r2SCAN+rVV10 run on CdZnGe2As4 in I-42m, No. 121 finished: crystallographic density D_x = 5.47 g/cm^3, energy relative to the most stable decomposition products = 56 meV/atom, cohesive energy per atom = 3.04 eV per atom, DOS at the Fermi level = 0.05 per eV per atom
DFT (r2SCAN) run on MnPdGe2 in P2/m, No. 10 finished: crystallographic density D_x = 7.81 g/cm^3, energy relative to the most stable decomposition products = 115 meV/atom, cohesive energy per atom = 3.96 eV per atom, DOS at the Fermi level = 0.36 per eV per atom
DFT (r2SCAN) run on Ta6NbBi in Pmm2 finished: crystallographic density D_x = 15.30 g/cm^3, cohesive energy per atom = 7.02 eV per atom, DOS at the Fermi level = 0.46 per eV per atom
DFT (r2SCAN) run on gallium oxide (Ga2O3) in Fddd, No. 70 finished: crystallographic density D_x = 6.02 g/cm^3, energy relative to the most stable decomposition products = 149 meV/atom, cohesive energy per atom = 4.78 eV per atom; vs experiment: Ga2O3 (α, corundum, R-3c): density = 6.4666 g/cm³; Ga2O3 (β, monoclinic, C2/m): cohesive energy = 4.9031 eV per atom (0 K)